The (110) facet of zinc-blende BN (8.9 Å slab) was studied in DFT (PBEsol), where its specific surface energy equals 3.16 J/m².
The (001) facet of W<sub>2</sub>Ti (Fmmm) (13.3 Å slab) was studied in DFT (PBE), where its specific surface energy equals 3.05 J/m².
Within DFT (PBEsol), the (110) surface of thortveitite (Sc2Si2O7) (C2/m) (15.2 Å film) is found to have a specific surface energy of 0.97 J/m².
The (11-20) surface of NbCu (P63/mmc) (8.0 Å film) was studied in DFT (PBE) (remark: doubtful: it includes the strain energy of another functional's geometry), where its specific surface energy equals 1.04 J/m².
Within PET-OMat-S (machine-learned potential), the (11-20) surface of delta-AuSn (P63/mmc) (6.5 Å film) is found to have a specific surface energy of 0.61 J/m².
Within DFT (PBEsol), the (010) facet of PbSn<sub>2</sub>Si (P2<sub>1</sub>/m) (6.7 Å slab) is found to have a specific surface energy of 0.55 J/m².
The (110) facet of zinc-blende CuCl (11.5 Å slab) was studied in PET-MAD-S 1.6+D3(BJ) (machine-learned potential) (remark: doubtful: the cells may differ in a second way, such as a distortion that only some of them made, so their differences needn't come from the stated change), where its specific surface energy equals 0.08 J/m².
Within DFT (PBEsol), the (110) facet of AlZnIr<sub>4</sub>B<sub>4</sub> (C2/m) (5.7 Å slab) is found to have a specific surface energy of 2.58 J/m².
Within TPSS, the (11-20) facet of Cd<sub>2</sub>SeTe (P3m1) (4.4 Å slab) (remark: doubtful: it includes the strain energy of another functional's geometry) is found to have a specific surface energy of 0.15 J/m².
The (010) facet of TiZrSi<sub>2</sub> (Pmn2<sub>1</sub>) (20.1 Å slab) was studied in PET-OMAD-S (machine-learned potential), where its specific surface energy equals 2.45 J/m².
Within AM05, the (110) facet of rock-salt BaTe (19.7 Å slab) (remark: doubtful: it includes the strain energy of another functional's geometry) is found to have a specific surface energy of 0.49 J/m².
The (0001) surface of AuAg2 (P-3m1) (7.2 Å film) was studied in PET-OMat-S (machine-learned potential), where its specific surface energy equals 0.80 J/m².
Within PET-OMAD-S (machine-learned potential), the (110) facet of GeS<sub>2</sub>-II (11.8 Å slab) is found to have a specific surface energy of 0.57 J/m².
The (100) facet of CoRh (C2/m) (16.6 Å slab) was studied in DFT (PBEsol), where its specific surface energy equals 2.38 J/m².
Within DFT (PBE), the (110) facet of rutile-type SiO<sub>2</sub> (11.9 Å slab) (remark: doubtful: it includes the strain energy of another functional's geometry) is found to have a specific surface energy of 1.05 J/m². Experimentally, SiO2 (amorphous) has a mean surface energy of 0.259 J/m² (296 K, surface in air, HF solution calorimetry).
The (010) facet of Ta<sub>2</sub>ZrC<sub>3</sub> (Immm) (9.1 Å slab) was studied in DFT-LDA (remark: doubtful: it includes the strain energy of another functional's geometry), where its specific surface energy equals 1.98 J/m².